Computed values

Calculations on oxygen vacancy in amorphous Ga–Zn–O (Ga:Zn = 5:1) with HISS (remark: a learned potential made the glass; not checked against measurements) yield a σ of the lowest one-hop vacancy barrier over sites, charge +2 of 0.44 eV.
With HISS, we obtain for interstitial H in amorphous In-W-Zn oxide (In:W:Zn = 3:1:2) (remark: a learned potential made the glass; not checked against measurements) a σ over sites of the lowest single-hop barrier, proton hopping to another O, charge +1 of 0.32 eV and a σ_sites of the minimum single-hop barrier for H moving from a metal to a hydroxyl, q = -1 of 0.33 eV.
With HSE06 (relaxed in HSE06), we obtain for hydrogen interstitial defect in a-In-Sc-O, In/Sc = 5/1 (remark: a learned potential made the glass; not checked against measurements) a σ over sites of the lowest single-hop barrier, proton hopping to another O, charge +1 of 0.26 eV.
With HISS, we obtain for one Cl atom replacing one O atom in amorphous In-Ga-Zn oxide (In:Ga:Zn atomic ratio 5:1:3) (remark: a learned potential made the glass; not checked against measurements; a lower hop is often missed; one hop doesn't show how mobile it is) a spread (standard deviation) across sites of the lowest one-hop diffusion barrier of Cl, charge +1 of 0.85 eV.
With HSE06, we obtain for hydrogen interstitial defect in a-Sn-Zn-O, Sn/Zn = 1/2 (remark: a learned potential made the glass; not checked against measurements) a σ over sites of the lowest single-hop barrier, proton hopping to another O, charge +1 of 0.31 eV.
Calculations on O interstitial in 1:1:2 (In:Ga:Zn) amorphous In-Ga-Zn oxide with HSE06 (remark: a learned potential made the glass; not checked against measurements; it may sooner change its charge at most sites; a lower hop is often missed) yield a standard deviation over sites of the lowest single-hop barrier (charge 0, the O-O bond passes to another pair of O) of 0.21 eV.
Calculations on oxygen vacancy in amorphous In–Nb–O (In:Nb = 5:1) with HSE06 (remark: a learned potential made the glass; not checked against measurements; only 5 of 12 sites gave a value; in r2SCAN it would probably ionise first at most sites; a larger cell would probably lower r2SCAN's barrier at most sites) yield a σ of the lowest one-hop vacancy barrier over sites, charge 0 of 0.33 eV.
With HISS, we obtain for O interstitial in 3:1:2 (In:Ga:Zn) amorphous In-Ga-Zn oxide (remark: a learned potential made the glass; not checked against measurements; it may sooner change its charge at most sites; a lower hop is often missed) a standard deviation over sites of the lowest single-hop barrier (charge 0, the O-O bond passes to another pair of O) of 0.27 eV.